{"formula": "SnTaS₂Se₂", "sg": "P3m1, #156", "case": "under biaxial strain of -1.6% in the (0001) plane", "xc": "PBE+D3(BJ)", "volume [Å³/atom]": 21.4}